DFT results

Q: What does DFT-HSE06 give for migration of the manganese interstitial in ordered Hf0.5Zr0.5O2 (Pc, no. 7) (an ordered alloy, path: the lowest for long-range travel along one line, charge +3) (remark: a rival form or path lies close; the supercell may bias an open shell's anisotropy; not checked against measurements)?
A: The lowest principal value of the migration dipole tensor, P_saddle − ⟨P_ground⟩ with the ground state averaged over its orientations (positive when it dilates the lattice) is -18.8 eV, the intermediate principal value of the saddle-point elastic dipole tensor relative to the orientation-averaged ground state (positive = expansive) is 0.4 eV and the maximum eigenvalue of the elastic dipole difference P_saddle − ⟨P_gs⟩, with ⟨ ⟩ the average over orientations (positive = expansive) is 30.3 eV.

Task: estimate the r2SCAN+rVV10 result for a full inhibitor layer of HCOOH (bound by HCOOH + OH* → CHO2* + H2O) on amorphous Al2O3 with 7.2 OH per nm² (1.11 nm² cell, 4.5 molecules per nm²) (remark: one patch of a glass that a learned potential made; sensitive to the site; the slab has a lower form).
Answer: widest pinhole diameter upon removal of the most weakly adsorbed molecule 4.7 Å, van der Waals surface coverage 0.60, diameter of the largest pinhole in the layer 4.2 Å and mean z_top of the molecules above the surface 1.5 Å

Q: What does r2SCAN+rVV10 with its own Born charges and ε∞ give for a Ruddlesden-Popper Sr3Ti2O7 supercell (2 f.u.) in which Hf replaces 2 of the Ti atoms (lowest arrangement found, stress-free, space group Cc, the ideal Ruddlesden-Popper cell's axes a ≤ b, single domain at 0 K and fixed strain) (remark: this method missed its lab check; the cell is polar, so this may be a frozen ferroelectric's response)?
A: The static κ along the a axis is 75.0, the static relative permittivity along the b axis is 75.0 and the static permittivity ε_c is 18.8.

Q: What does r2SCAN+rVV10//rev-vdW-DF2 give for TiCl2 (R3m, no. 160) (remark: not checked against measurements)?
A: The formation energy is -1.87 eV/atom.
In the lab, TiCl2 (P-3m1) shows a formation enthalpy of -515.47 kJ/mol (single crystal, 298.15 K, reaction calorimetry).